crystal & functional & energy from the start [eV] \\
\hline
Si: silicon with 1 Cu and 2 H added, and 1 Si removed, in charge state −1, structure 0f42e2 & PBEsol & -0.49 \\
HfO2: polar orthorhombic HfO2 with 2 La and 2 H added, and 2 Hf and 1 O removed, in charge state −2, structure aad345 & PBEsol & -0.68 \\